Computed values

Within hybrid DFT (HSE06), a neutral Mo-on-Pt antisite in Mo6PtNi [P4/mmm] (32-atom cell, from the pure elements) (remark: doubtful: it includes the strain energy of another functional's geometry) is found to have a defect formation energy of 2.58 eV.